| compound | system | theory | remark | ΔEB(Hf 4f7/2) relative to the substrate line [eV] |
|---|---|---|---|---|
| bare monoclinic HfO2(-111) | surface Hf atom (bonded to 6 O, and to Cl of the adsorbate; 1.3 Å below the adsorbate-free surface's top heavy atom; one of 2 alike) beside reacted SiH3Cl (split into SiH3 (on O) and Cl (on Hf)), coverage 0.76 per nm² | PBEsol ΔSCF on r2SCAN+rVV10 geometries | its lab check passed, but had no case like this; other products may be lower; less sure for a transition metal in a compound | 0.14 |